ZnNa2SiO4 in Pc was studied in r2SCAN+rVV10, where its maximum electromechanical coupling coefficient k_t² equals 10.3 %, its piezoelectric charge coefficient d_33 along the direction of its maximum equals 13.6 pC/N, its maximum longitudinal piezoelectric constant e_33 equals 0.91 C/m2, its largest transverse piezoelectric stress coefficient e31,f of a film clamped in plane equals 1.07 C/m2, its piezoelectric voltage coefficient g_33 along the direction of its maximum equals 185.1 mV m/N and its largest ratio of the squared effective piezoelectric coefficient e31,f to the absolute permittivity equals 18.6 GPa.